Computed values

| crystal | system | functional | remark | result |
|---|---|---|---|---|
| amorphous In-Ga-O with In:Ga = 3:1 | O atom (bonded to 2 In and 1 Ga; to 3 In and 1 Ga without the defect; 1.93 Å from the defect) at an O vacancy (charge +2; the missing O was bonded to 3 In and 1 Ga; nearest metals Ga at 1.9 Å, In at 2.3 Å, In at 2.5 Å, In at 2.5 Å and In at 3.4 Å) | r2SCAN meta-GGA | such values missed their lab check; a learned potential made the glass; includes a lasting rearrangement of the glass | C_Q(¹⁷O) -4.04 MHz; EFG tensor asymmetry 0.58 |
| amorphous In-Ga-O with In:Ga = 1:1 | O atom (bonded to 1 In and 2 Ga; to 2 In and 2 Ga without the defect; 2.35 Å from the defect) at an O vacancy (charge +2; the missing O was bonded to 3 In and 1 Ga; nearest metals In at 2.2 Å, Ga at 2.3 Å, In at 2.5 Å, In at 2.6 Å and Ga at 3.8 Å) | LAK on r2SCAN geometries | such values missed their lab check; a learned potential made the glass | C_Q(¹⁷O) 3.94 MHz |
| amorphous multicomponent oxide with In, Ga and Zn cations in a mole ratio of 4:1:1 | O atom (bonded to 3 In and 1 Ga; 3.32 Å from the defect) at interstitial H (charge -1; as H on metal; nearest metals In at 1.9 Å, Zn at 2.0 Å, In at 2.0 Å, Ga at 3.2 Å and In at 3.5 Å) | HSE06 on r2SCAN geometries | such values missed their lab check; a learned potential made the glass; usually not the lowest form at this charge | C_Q(¹⁷O) 2.15 MHz |
| amorphous InGaZnO4 quenched at 270 K/ps | O atom (bonded to 3 In and 1 Ga; 3.01 Å from the defect) at an O vacancy holding two H (charge +2; as one H on metal and a hydroxyl; the missing O was bonded to 1 In, 1 Ga and 2 Zn; nearest metals Ga at 1.8 Å, In at 2.1 Å, Zn at 2.4 Å, Zn at 2.5 Å and In at 3.5 Å) | r2SCAN meta-GGA | such values missed their lab check; a learned potential made the glass | C_Q(¹⁷O) 2.95 MHz; EFG tensor asymmetry 0.67 |
| amorphous multicomponent oxide with In, Ga and Zn cations in a mole ratio of 3:1:1 | O atom (bonded to 3 In and 1 Zn at 1.93 to 2.37 Å), pristine, quenched model 2 | r2SCAN with semicore states | such values missed their lab check; a learned potential made the glass | C_Q(¹⁷O) 1.81 MHz |
| amorphous multicomponent oxide with In, Ga and Zn cations in a mole ratio of 1:2:1 | O atom (neighbours Ga at 1.84 Å (which has 4 O), Ga at 1.86 Å (4 O), Zn at 1.90 Å (4 O); 2.65 Å from the defect) at an O vacancy holding one H (charge +1; as H on metal; the missing O was bonded to 3 Ga; nearest metals Ga at 1.7 Å, Ga at 2.7 Å, Zn at 3.2 Å, Ga at 3.3 Å and Zn at 3.5 Å) | HSE06 on r2SCAN geometries | such values missed their lab check; a learned potential made the glass | C_Q(¹⁷O) 5.99 MHz; EFG tensor asymmetry 0.34 |
| amorphous Ga-Zn-O with Ga:Zn = 2:1 | O atom (bonded to 2 Ga and 1 Zn at 1.81 to 1.93 Å), pristine, quenched model 1 | r2SCAN meta-GGA | such values missed their lab check; a learned potential made the glass | C_Q(¹⁷O) 5.25 MHz; EFG tensor asymmetry 0.45 |
| amorphous multicomponent oxide with In, Ga and Zn cations in a mole ratio of 1:1:4 | O atom (bonded to 1 Ga and 2 Zn; 3.98 Å from the defect) at an O vacancy holding one H (charge -1; as H on metal; the missing O was bonded to 1 In and 3 Zn; nearest metals Zn at 1.6 Å, Zn at 1.8 Å, In at 2.0 Å, Zn at 2.1 Å and Zn at 3.5 Å) | LAK on r2SCAN geometries | such values missed their lab check; a learned potential made the glass; it may ionize in a larger cell; metals trap two of the electrons, and in HSE06 such forms are almost never as stable as charge +1 | C_Q(¹⁷O) 5.03 MHz |
| amorphous multicomponent oxide with In, Ga and Zn cations in a mole ratio of 1:3:2 | O atom (bonded to 2 Ga and 1 Zn; to 2 Ga and 2 Zn without the defect; 2.68 Å from the defect) at interstitial H (charge -1; as H on metal; nearest metals Ga at 1.6 Å, Zn at 2.0 Å, Ga at 2.6 Å, Ga at 2.9 Å and Ga at 3.0 Å) | LAK on r2SCAN geometries | such values missed their lab check; a learned potential made the glass; usually not the lowest form at this charge | C_Q(¹⁷O) 4.00 MHz |
| amorphous multicomponent oxide with In, Ga and Zn cations in a mole ratio of 1:1:2 | O atom (bonded to 2 Ga and 1 Zn; 2.63 Å from the defect) at interstitial H (charge +1; as a hydroxyl; nearest metals Zn at 2.3 Å, In at 2.6 Å, In at 2.8 Å, Ga at 2.8 Å and Zn at 3.3 Å) | r2SCAN meta-GGA | such values missed their lab check; a learned potential made the glass | C_Q(¹⁷O) 4.85 MHz; EFG tensor asymmetry 0.55 |
| amorphous multicomponent oxide with In, Ga and Zn cations in a mole ratio of 2:1:1 | O atom (neighbours Ga at 1.83 Å (which has 4 O), Zn at 2.04 Å (4 O), In at 2.13 Å (5 O), Zn at 2.32 Å (4 O); 2.01 Å from the defect) at an O vacancy (charge +2; the missing O was bonded to 1 In, 1 Ga and 2 Zn; nearest metals Zn at 1.9 Å, In at 2.4 Å, Zn at 2.8 Å, Ga at 2.8 Å and Ga at 3.6 Å) | r2SCAN meta-GGA | such values missed their lab check; a learned potential made the glass; includes a lasting rearrangement of the glass; the sign means little, as η is near 1 | C_Q(¹⁷O) -2.54 MHz; EFG tensor asymmetry 0.96 |
| amorphous In-Ga-Zn oxide (In:Ga:Zn = 5:1:3) | O atom (bonded to 2 In and 2 Zn; 3.97 Å from the defect) at interstitial H (charge +1; as a hydroxyl; nearest metals Ga at 2.4 Å, Zn at 2.5 Å, Zn at 2.6 Å, Zn at 3.1 Å and Ga at 3.2 Å) | r2SCAN meta-GGA | such values missed their lab check; a learned potential made the glass; includes a lasting rearrangement of the glass | C_Q(¹⁷O) 1.78 MHz; EFG tensor asymmetry 0.77 |
| amorphous In-Ga-Zn oxide (In:Ga:Zn = 2:1:2) | O atom (bonded to 2 In and 1 Zn; 2.73 Å from the defect) at an O vacancy holding one H (charge -1; as H on metal; the missing O was bonded to 3 In and 1 Ga; nearest metals Ga at 1.6 Å, In at 2.2 Å, In at 2.4 Å, In at 2.5 Å and Ga at 3.4 Å) | HSE06 on r2SCAN geometries | such values missed their lab check; a learned potential made the glass; the structure isn't a minimum in HSE06; it may ionize in a larger cell; metals trap two of the electrons, and in HSE06 such forms are almost never as stable as charge +1 | C_Q(¹⁷O) 4.69 MHz |
| amorphous form of Ga2O3 | O atom (bonded to 4 Ga; to 3 Ga without the defect; 3.13 Å from the defect) at an O vacancy holding two H (charge 0; as two H on metals; the missing O was bonded to 3 Ga; nearest metals Ga at 1.8 Å, Ga at 1.8 Å, Ga at 2.5 Å, Ga at 3.1 Å and Ga at 3.5 Å) | r2SCAN meta-GGA | such values missed their lab check; a learned potential made the glass; the sign means little, as η is near 1 | C_Q(¹⁷O) -2.26 MHz; EFG tensor asymmetry 0.90 |
| amorphous multicomponent oxide with In, Ga and Zn cations in a mole ratio of 1:4:1 | O atom (bonded to 3 Ga; 3.97 Å from the defect) at an O vacancy (charge +2; the missing O was bonded to 3 Ga; nearest metals Ga at 1.8 Å, Ga at 2.1 Å, Ga at 2.3 Å, In at 2.8 Å and Ga at 3.3 Å) | r2SCAN meta-GGA | such values missed their lab check; a learned potential made the glass; includes a lasting rearrangement of the glass | C_Q(¹⁷O) 5.31 MHz; EFG tensor asymmetry 0.32 |
| amorphous In-Zn oxide (In:Zn = 1:3) | O atom (bonded to 4 Zn at 1.92 to 2.04 Å), defect-free, quenched sample 1 | r2SCAN meta-GGA | such values missed their lab check; a learned potential made the glass | C_Q(¹⁷O) -1.46 MHz; EFG tensor asymmetry 0.67 |